r2SCAN meta-GGA run on TaMoSi [Pnma] finished: mean atomic volume = 15.4 Å^3/atom
HSE06 hybrid DFT run on BaHOBr [Pnma] finished: mean atomic volume = 22.4 Å^3/atom
vdW-DF-C09 run on CsRbTc2F12 [R-3m] finished: mean atomic volume = 16.3 Å^3/atom
r²SCAN+D3(BJ) run on Mo2Se3Te [P-1] finished: mean atomic volume = 22.4 Å^3/atom